Simulation summary

a Si dangling bond backed by two C and one N near the nitrided SiO2/4H-SiC(11-20) interface (0.6 Å into the 4H-SiC from interface 1, total charge 0, reaction: Si• + H2O → Si-OH + H) was studied in HSE06 (remark: one path at one site in one model; the bonds that change differ from those named; not checked against measurements), where its reverse activation energy equals 0.90 eV. the Mo(CH2CHCHCH2)2(CH2CHCHCH)* fragmentation step giving Mo(CH2CHCHCH2)2* + CH2CHCHCH* on an Mo(110) slab was studied in rev-vdW-DF2 (remark: this method puts whole depositions too far uphill), where its reaction energy for separately adsorbed reactants and products equals 0.20 eV. A Rh_Ga center in GaP (μ_tot(q = +1) = 1 μB, μ_tot(q = 0) = 0 μB) was studied in HSE06 (remark: the spin is unsure; a lower electronic state was found; the carrier changes its orbital on the way; from an extrapolated curve; such barriers missed their lab check, and real ones can be far lower), where its classical hole capture barrier at charge 0 from the configuration coordinate diagram equals 0.06 eV. A Rh_Hf center in monoclinic HfO2 (space group P21/c, #14) (q = 0, S = 1/2, approximately C1 symmetry) was studied in r2SCAN on HSE06 geometries, where its combined contribution of all hafnium atoms to the net spin magnetisation equals 0.01 electrons, its combined contribution of all oxygen atoms to the net spin magnetisation equals 0.29 electrons and its combined contribution of all rhodium atoms to the net spin magnetisation equals 0.70 electrons. GaN(0001), with NH2 on three in four of the top Ga atoms and NH3 on the rest, after replacing 5.7 NH2 per nm² by Cl (1.05 nm² cell) was studied in RPBE//r2SCAN+rVV10 (remark: the polar slab has an unscreened field), where its shift of the vacuum level from the unmodified surface, relative to the potential deep in the slab equals 1.28 eV. Within PBE0-D3(BJ)/SMD//B3LYP-D4, the wet chemical oxidation of the Si-Ge bond in SiGe (cluster model SiF3-Ge(GeH3)3) by HO2⁻ in water (stepwise oxidative pathway, 1 M etchant, 3 added explicit waters) (remark: this method missed its lab check; the change with temperature is unreliable; another path, with a much lower barrier, may be taken instead; ωB97M-V's barriers for Ge and SiGe are far above those from measured etch rates) is found to have a log10 k (Eyring, per bond, k in s⁻¹, 80 °C, 1 M etchant) of 7.2. the gas-phase ligand exchange Ti(N(CH3)2)4 + SiH2I2 → Ti(N(CH3)2)3I + SiH2IN(CH3)2 was studied in PBE0-D3(BJ)//ωB97X-D3(BJ) (remark: not checked against measurements; part of the path wasn't followed, so the barrier may be higher), where its H(TS) − ΣH(isolated reactants) at 298 K for the singlet path equals -16.8 kJ mol⁻¹. Within PBE0-D3(BJ)//ωB97X-D3(BJ), the gas-phase dissociative ionization e⁻ + ScH(tBu)2 → Sc(tBu)2 + H⁺ + 2 e⁻ (remark: not checked against measurements) is found to have a thermochemical threshold at 0 K of 16.73 eV. an excess Co atom in non-crystalline Si4O5N2 (total charge +1, EF halfway between the band edges, sample mean over cells with the metal at each cell's lowest-energy site) was studied in DD-PBE0 on r2SCAN geometries (remark: not checked against measurements; a learned potential made the glass), where its solution energy relative to a free cobalt atom equals -1.92 eV. Within r2SCAN+rVV10, a 3-atom Nb cluster on θ-TaN(0001), with a full layer of NH in the places of the next N (lowest form found, unreacted with the surface) (remark: this method missed its lab check; rests on an intact structure that is metastable against reacting with the surface; the program warned about an electronic state; the slab's magnetism may be an artefact; an idealized termination) is found to have an Eb = [n E_adatom/slab − E_cluster/slab − (n − 1) E_slab]/n of -0.52 eV, an energy required to detach a single atom from the cluster onto the bare surface as an isolated adatom of -0.98 eV, a formation energy per atom relative to the bulk metal of 2.15 eV and a binding energy per atom relative to free atoms (positive = bound) of 4.61 eV. the aqueous conversion of [WF(OH)4(H2O)]⁻ (octahedral, triplet) to [WOF(OH)2]⁻ (square planar, singlet) (balanced with H2O(l)) was studied in PBE0-D3(BJ)/SMD//B3LYP-D4 with no outer waters (remark: not checked against measurements), where its standard Gibbs free energy change at 25 °C equals 3.1 kJ mol⁻¹. Within rev-vdW-DF2, the SiH2Cl2* → SiH2Cl* + Cl* step on Ni/Si-terminated NiSi(111) carrying 0.6 preadsorbed 1,4-diisopropyl-1,4-diazabutadiene (iPr-dad) ligands per nm² (1.54 nm² cell, iPr-dad: 1,4-diisopropyl-1,4-diazabutadiene) (remark: not checked against measurements) is found to have a reaction energy for separately adsorbed reactants and products of -1.41 eV. Within r2SCAN+rVV10, polar Pca2₁ HfO2 with cation-site fractions of 6.25% La and 6.25% P (unstressed, one Hf28La2P2O64 SQS, uniform polarization inversion, polar → tetragonal → reversed polar) (remark: the polar phase is strongly distorted; the tetragonal structure is no minimum here, so the path may pass by others) is found to have a volume per cation site (TS) of 34.30 Å³ and a calculated E_gap (at the transition state) of 4.64 eV. C2H4(ads) on clean Ti(0001) (molecular adsorption, coverage 0.84 nm⁻²) was studied in r2SCAN+rVV10 (remark: the slab's magnetism is unchecked; the slab's magnetism is probably much exaggerated; at best metastable, as a reacted form is lower in r2SCAN+rVV10), where its shortest bond length between an C atom of the adsorbate and an Ti atom of the surface equals 2.22 Å, its shortest bond length between an H atom of the adsorbate and an Ti atom of the surface equals 2.16 Å, its largest change in C–C bond distance upon adsorption equals 0.225 Å and its maximum change in C–H bond length upon adsorption equals 0.028 Å. the product complex of the gas-phase protolysis Ti(N(CH3)2)3Cp + N2H4 → Ti(N(CH3)2)2(NH2NH)Cp + HN(CH3)2 (singlet) was studied in ωB97X-D3(BJ), where its S − ΣS(free reactants) at 298 K, 1 bar equals -184.6 J/(mol K) and its sum of Hirshfeld atomic charges Σq over the fragment from reactant 1 equals -0.05 e. Within PBE0-D3(BJ)//ωB97X-D3(BJ), the gas-phase dissociation MoCl5(py) → MoCl5 + pyridine (py: pyridine) (remark: not checked against measurements) is found to have a bond dissociation energy at 0 K of 1.12 eV.